Q: What does B3LYP give for Sc2AsPSe8 (#1) (lattice fixed to that of Au2AsPSe8) (remark: doubtful)?
A: The calculated Eg is 1.0 eV.

Q: What does DFT (LDA) give for WCu4 (#87)?
A: The calculated Eg is 0.0 eV.

Q: What does DFT-HSE06 give for MoCu3 (#194)?
A: The calculated Eg is 0.0 eV.

Q: What does SCAN0 give for BaSrLaRuO6 (R3) (+1.5% uniaxial strain along [11-20]) (remark: not the ground state)?
A: The calculated Eg is 3.6 eV.

Task: estimate the DFT (LDA) result for Ti3W5 (#5).
Answer: calculated Eg 0.0 eV

Task: estimate the DFT-PBEsol result for Zr3In (#223).
Answer: calculated Eg 0.0 eV

Q: What does evGW0@r²SCAN give for Ba2SrPbSe4 (#10) (under biaxial strain of +0.75% in the (001) plane)?
A: The calculated Eg is 3.2 eV.

Q: What does DFT-r2SCAN give for Nb2AlC (#166) (under biaxial strain of +1.5% in the (0001) plane)?
A: The calculated Eg is 0.0 eV.
In the lab, unstrained Nb2AlC (MAX phase, P63/mmc) shows a band gap of 0 eV (a metal, no gap).

Task: estimate the DFT-HSE06 result for Ga2Te2S (#9).
Answer: calculated Eg 2.2 eV

Q: What does MVS give for CsHO (Cmc21)?
A: The calculated Eg is 4.7 eV.

Task: estimate the RS-DDH result for K3BrCl2F6 (C2/m).
Answer: calculated Eg 7.7 eV

Task: estimate the DFT-r2SCAN result for NbVMo2 (Imm2).
Answer: calculated Eg 0.0 eV

Q: What does DFT-HSE06 give for Ag2Hg2P2Se7S (#1)?
A: The calculated Eg is 1.9 eV.

Task: estimate the DFT-HSE06 result for AlTiPt6 (#123) (lattice fixed to that of MgTiPt6).
Answer: calculated Eg 0.0 eV

Q: What does evGW0@r²SCAN give for Mg3Ga2O6 (#160) (under biaxial strain of -0.8% in the (0001) plane)?
A: The calculated Eg is 4.9 eV.

Task: estimate the DFT-PBEsol result for ScW2Al4 (#139).
Answer: calculated Eg 0.0 eV